Calculated properties

compound  space group  functional  inverse range of the screening [Å⁻¹]
BaZnPF  P4/nmm  a fit to the RPA's screening (on r2SCAN's bands)  1.25
rhombohedral BaCN$_2$ (barium carbodiimide)  R$\bar{3}$m  a fit to the RPA's screening (on r2SCAN's bands)  1.25
orthorhombic Ba$_3$SbI$_3$  Pmmm  a fit to the RPA's screening (on r2SCAN's bands)  1.09
defect chalcopyrite Al$_2$CdTe$_4$  -  a fit to the RPA's screening (on r2SCAN's bands)  1.14
alpha-vanadia  Pmmn  a fit to the RPA's screening (on r2SCAN's bands)  1.31
hexagonal ordered Ba0.5Sr0.5ThN2  P-6m2  a fit to the RPA's screening (on r2SCAN's bands)  1.36
tetragonal AgLiBr$_2$  I4$_1$/amd  a fit to the RPA's screening (on r2SCAN's bands)  1.25
tetragonal CaRb$_2$H$_4$  I4/mmm  a fit to the RPA's screening (on r2SCAN's bands)  1.17
rhombohedral NaLaO$_2$ (sodium lanthanum oxide)  R$\bar{3}$m  a fit to the RPA's screening (on r2SCAN's bands)  1.34
monoclinic PbBr$_2$Cl$_2$  C2/m  a fit to the RPA's screening (on r2SCAN's bands)  1.17
orthorhombic AgLi$_2$Na$_2$Cl$_5$  Immm  a fit to the RPA's screening (on r2SCAN's bands)  1.29
Na7(HPO4)2(PO4)  Pmn21  a fit to the RPA's screening (on r2SCAN's bands)  1.33
rhombohedral AgLi$_4$Cl$_5$  R$\bar{3}$m  a fit to the RPA's screening (on r2SCAN's bands)  1.32
monoclinic NaHSe (sodium hydroselenide)  P2$_1$/m  a fit to the RPA's screening (on r2SCAN's bands)  1.13
monoclinic CsSbO$_4$H$_4$  C2  a fit to the RPA's screening (on r2SCAN's bands)  1.27
monoclinic Ga$_5$Na$_3$S$_6$  C2/m  a fit to the RPA's screening (on r2SCAN's bands)  1.20
tetragonal BaHI (barium hydride iodide)  P4/nmm  a fit to the RPA's screening (on r2SCAN's bands)  1.20
cubic PbI$_2$ (lead diiodide)  Pn$\bar{3}$m  a fit to the RPA's screening (on r2SCAN's bands)  0.95
trigonal InSiHS  P$\bar{3}$m1  a fit to the RPA's screening (on r2SCAN's bands)  1.17